DFT results

## tetragonal Pd4Ag3Al (I4/mmm)
r²SCAN results
remark: metallic, and in good metals electrons carry most of the heat
bulk over shear modulus: 3.67
longitudinal sound speed: 4.37 km/s
transverse sound speed: 1.95 km/s
mean sound speed: 2.20 km/s
Debye temperature: 263 K
minimum lattice thermal conductivity: 0.74 W/(m K)